First-principles data

Nb2NiZn (P4/mmm) by r2SCAN meta-GGA → V_zz(Nb) 1.21 ×10²¹ V/m², η_Q(Nb) 0.00, Nb quadrupolar coupling constant C_Q (absolute value) 9.38 MHz, highest pure quadrupole resonance frequency of niobium 1.56 MHz, V_zz(Ni) -2.10 ×10²¹ V/m², η_Q(Ni) 0.00
Sc6Zn2CO (Fm-3m) by r2SCAN meta-GGA → V_zz(Sc) -5.53 ×10²¹ V/m², η_Q(Sc) 0.00, Sc quadrupolar coupling constant C_Q (absolute value) 29.4 MHz, highest pure quadrupole resonance frequency of scandium 6.31 MHz, V_zz(Zn) 0.00 ×10²¹ V/m², V_zz(C) 0.00 ×10²¹ V/m²
TiV4Mn5 (P4/mmm) by r2SCAN meta-GGA → V_zz(Ti) -0.39 ×10²¹ V/m², η_Q(Ti) 0.00, Ti quadrupolar coupling constant C_Q (absolute value) 2.33 MHz, highest pure quadrupole resonance frequency of titanium 0.498 MHz
Ag3Mg4F12 (Im-3) by r2SCAN meta-GGA → V_zz(F) -4.54 ×10²¹ V/m², η_Q(F) 0.05
Y3GaN (Cmcm) by r2SCAN meta-GGA → V_zz(Ga) 8.30 ×10²¹ V/m², η_Q(Ga) 0.33, Ga quadrupolar coupling constant C_Q (absolute value) 34.3 MHz, highest pure quadrupole resonance frequency of gallium 17.5 MHz, V_zz(N) 0.24 ×10²¹ V/m², η_Q(N) 0.92
CdGaBrCl4 (C2/m) by r2SCAN+rVV10 → V_zz(Cd) 3.98 ×10²¹ V/m², η_Q(Cd) 0.99, V_zz(Ga) -8.84 ×10²¹ V/m², η_Q(Ga) 0.64, Ga quadrupolar coupling constant C_Q (absolute value) 36.6 MHz, highest pure quadrupole resonance frequency of gallium 19.5 MHz
Ba2CeNbO6 (I4/m) by r2SCAN+U → V_zz(Ba) -9.61 ×10²¹ V/m², η_Q(Ba) 0.00, Ba quadrupolar coupling constant C_Q (absolute value) 54.9 MHz, highest pure quadrupole resonance frequency of barium 27.4 MHz, V_zz(Nb) 0.40 ×10²¹ V/m², η_Q(Nb) 0.00
TlSn2Cl6 (C2/m) by r2SCAN+rVV10 → V_zz(Tl) 6.32 ×10²¹ V/m², η_Q(Tl) 0.38, V_zz(Sn) -7.47 ×10²¹ V/m², η_Q(Sn) 0.43
Mn2AgAu6 (C2/m) by r2SCAN meta-GGA → V_zz(Mn) 1.11 ×10²¹ V/m², η_Q(Mn) 0.17, Mn quadrupolar coupling constant C_Q (absolute value) 8.89 MHz, highest pure quadrupole resonance frequency of manganese 2.65 MHz, V_zz(Ag) -4.67 ×10²¹ V/m², η_Q(Ag) 0.48
Y6CN2 (C2/m) by r2SCAN+rVV10 → V_zz(C) 0.52 ×10²¹ V/m², η_Q(C) 0.62, V_zz(N) -0.39 ×10²¹ V/m², η_Q(N) 0.73, N quadrupolar coupling constant C_Q (absolute value) 0.191 MHz, highest pure quadrupole resonance frequency of nitrogen 0.178 MHz
Hf5Sn3N (P63/mcm) by r2SCAN meta-GGA → V_zz(Sn) -14.9 ×10²¹ V/m², η_Q(Sn) 0.77, V_zz(N) -1.21 ×10²¹ V/m², η_Q(N) 0.00, N quadrupolar coupling constant C_Q (absolute value) 0.599 MHz, highest pure quadrupole resonance frequency of nitrogen 0.450 MHz
LiY3Si2O8F2 (C2/c) by r2SCAN meta-GGA → V_zz(F) 3.33 ×10²¹ V/m², η_Q(F) 0.52
Ta2NiSi2 (C2/m) by r2SCAN meta-GGA → V_zz(Ni) 3.22 ×10²¹ V/m², η_Q(Ni) 0.11, Ni quadrupolar coupling constant C_Q (absolute value) 12.6 MHz, highest pure quadrupole resonance frequency of nickel 6.32 MHz
CsTl4Cl5 (Immm) by r2SCAN+rVV10 → V_zz(Cs) 6.31 ×10²¹ V/m², η_Q(Cs) 0.89, Cs quadrupolar coupling constant C_Q (absolute value) 0.524 MHz, highest pure quadrupole resonance frequency of cesium 0.103 MHz
Ga2TeSe2 (I41md) by r2SCAN+rVV10 → V_zz(Ga) -4.66 ×10²¹ V/m², η_Q(Ga) 0.38, Ga quadrupolar coupling constant C_Q (absolute value) 19.3 MHz, highest pure quadrupole resonance frequency of gallium 9.87 MHz, V_zz(Te) -54.1 ×10²¹ V/m², η_Q(Te) 0.43
Tl2TiCl5 (Pmmm) by r2SCAN+U+rVV10 → V_zz(Ti) 7.00 ×10²¹ V/m², η_Q(Ti) 0.86, Ti quadrupolar coupling constant C_Q (absolute value) 41.8 MHz, highest pure quadrupole resonance frequency of titanium 8.25 MHz